DFT results

(110) CoFe₂Mn surface (P4mm), 6.0 Å film
functional: r²SCAN
net moment: 2.74 μB/atom

(0001) Fe₃Ni₂ surface (R3̄m), 8.2 Å film
functional: PBE
net moment: 2.00 μB/atom

HfO₈Ti₂V (P2)
functional: LDA
net moment: 0.08 μB/atom

Fe3Sn, (0001) film, about 8 Å thick
functional: PBEsol
net moment: 1.68 μB/atom